First-principles data

Formula; Symmetry; System; Functional; Remark; Result
Al3AsP2; P3m1; under uniaxial strain of +0.75% in the [0001] direction; DFT-PBEsol; without LO-TO splitting; ω_max(Γ) 430 cm⁻¹
ScNaInHg; P4/nmm; -; DFT-PBEsol; -; calculated E_gap 0.00 eV
AlGaP2; P3m1; under uniaxial strain of -0.8% in the [0001] direction; DFT-PBE; -; average volume per atom 20.8 Å^3/atom
L12 Ir3Zr; Pm-3m; -; r²SCAN+SOC; -; bulk modulus 288 GPa
silicon carbide (SiC); P3m1; -; GFN1-xTB (tight binding); -; relative energy E_rel (reference: P63mc structure) 2.55 meV per atom
CdSeTeZn; R3m; -; DFT (LDA); -; average volume per atom 26.9 Å^3/atom
MoN2Nb; P-3m1; +1.6% (0001) biaxial strain, out-of-plane dimension fixed; DFT-PBE; -; "average nearest-neighbour interatomic distance 2.220 Å; shortest Mo–X distance (X in the first shell) 2.212 Å; longest Mo–X distance (X = first-shell neighbor) 2.212 Å"
AlBNP; P-6m2; -2.4% biaxial strain in the (0001) plane; DFT (LDA); -; calculated E_gap 0.58 eV